Simulation summary

Li4N6Si2Sr3 (C2/m, No. 12), C on the N site (CN) (7-fold site), sublattice concentration 1/18 by PBEsol+SOC -> total spin moment per cell 1 μ_B, maximum local spin moment 0.299 μ_B, magnitude of the largest atomic orbital magnetic moment 0.001 μ_B
CeCu2Si2 (100) (I4/mmm, No. 139), 4.0 Å slab by r2SCAN+D3(BJ)+SOC (remark: doubtful: it includes the strain energy of another functional's geometry) -> γ_surf 2.0 J m⁻²